Within r2SCAN on r2SCAN+rVV10 geometries, a surface O atom (bonded to 2 In, and to Si of the adsorbate; 0.2 Å above the adsorbate-free surface's top heavy atom) beside reacted SiHCl3 (split into Cl2HSi (on O) and Cl (on In)) on bixbyite In2O3 exposing an adsorbate-free (111) plane (θ = 0.56 nm⁻²) (remark: other products may be lower) is found to have a net Bader charge of the oxygen atom in the ground state of -1.51 e and a QTAIM charge of O in the presence of the core hole, including the hole's charge of -0.90 e.

Within r2SCAN on r2SCAN+rVV10 geometries, a surface O atom (bonded to 2 Hf, and to Hf of the adsorbate; accepting an H bond from O; 0.3 Å below the adsorbate-free surface's top heavy atom) beside intact adsorbed Hf(NMe2)4 on aminated m-HfO2(001) with 3.8 bridging NH2/nm² and 3.8 bridging OH/nm² (θ = 0.95 nm⁻²) (remark: the surface is metastable, as it has a lower form; at best metastable, as a reacted form is lower) is found to have a net Bader charge of the oxygen atom in the ground state of -1.33 e and a QTAIM charge of O in the presence of the core hole, including the hole's charge of -0.81 e.

A nearest-neighbor Al_La–V_La pair in A-type La2O3 (charge -3, atom: O with 1 Al at 1.78 Å and 3 La at 2.45 to 3.06 Å, 1.8 Å from the defect) was studied in r²SCAN, where its net Bader charge on O in the ground state equals -1.52 e and its Bader charge difference Δq of O (defective minus pristine crystal) equals -0.16 e.

Within r2SCAN on r2SCAN+rVV10 geometries, an O atom (bonded to H and C; accepting an H bond from O, donating an H bond to O) of intact adsorbed acetylacetone (enol) on hydroxyl-terminated alpha-Al2O3(0001) with 5.1 terminal and 5.1 bridging OH groups per square nanometer (θ = 0.73 nm⁻²) (remark: a bond of the surface opens) is found to have a net Bader charge of the oxygen atom in the ground state of -1.26 e, a QTAIM charge of O in the presence of the core hole, including the hole's charge of -0.76 e and an adsorbate's uptake of Bader electrons in response to core ionisation (overstates the charge transfer) of 0.15.

An O atom (in C4H13N2O3Si; bonded to H and O; accepting an H bond from O, donating an H bond to O) of the adsorbed product of the step O-SiH(NMe2)2* + O3 → O-SiH(NMe2)(NMeCH2-OOOH)* (earlier: SiH(NMe2)3 binds at O-H and loses NMe2 as HNMe2) on α-cristobalite SiO2(101) surface with 4.9 single silanol groups per nm² (θ = 0.61 nm⁻²) was studied in r2SCAN on r2SCAN+rVV10 geometries (remark: the product may have lower forms; less sure, as electrons probably drifted into a level that the hole pulls down), where its QTAIM charge of O in the presence of the core hole, including the hole's charge equals -0.42 e and its adsorbate's uptake of Bader electrons in response to core ionisation (overstates the charge transfer) equals 0.11.

A nearest-neighbor Be_Ga–Zr_Ga pair in monoclinic Ga2O3 (charge 0, on the Ga site with 4 O at 1.84 to 1.87 Å and the Ga site with 6 O at 1.94 to 2.08 Å, atom: O with 1 Be at 1.74 Å, 1 Ga at 1.97 Å and 1 Zr at 1.97 Å, 1.7 Å from the defect) was studied in r²SCAN, where its net Bader charge on O in the ground state equals -1.37 e and its Bader charge difference Δq of O (defective minus pristine crystal) equals -0.07 e.

Within r²SCAN, a nearest-neighbor F_O–Sc_Zr pair in monoclinic ZrO2 (0 charge state, on the oxygen site with 3 zirconium neighbors between 2.05 and 2.16 Å) is found to have an O Bader charge (mean of 2 atoms, 3.2 Å from defect centre) of -1.33 e, a Bader charge on a single O atom at 3.3 Å from the defect centre of -1.36 e, a Bader charge on a single O atom at 3.5 Å from the defect centre of -1.36 e, an O Bader charge (mean of 2 atoms, 3.6 Å from defect centre) of -1.31 e, a Bader charge on a single O atom at 3.7 Å from the defect centre of -1.36 e and a Bader charge on a single O atom at 4.8 Å from the defect centre of -1.35 e.

Within r²SCAN, a nearest-neighbor La_Hf–N_O pair in ZrHfO4 [No. 7] (polar orthorhombic phase, Hf and Zr in alternate (001) planes, charge +2, on the O site with 2 Hf at 2.12 to 2.24 Å and 2 Zr at 2.15 to 2.26 Å, atom: O with 1 Hf at 2.08 Å, 2 Zr at 2.12 to 2.22 Å, 1 La at 2.48 Å and 1 N at 2.66 Å, 2.5 Å from the defect) is found to have a net Bader charge on O in the ground state of -1.33 e and a Bader charge difference Δq of O (defective minus pristine crystal) of 0.01 e.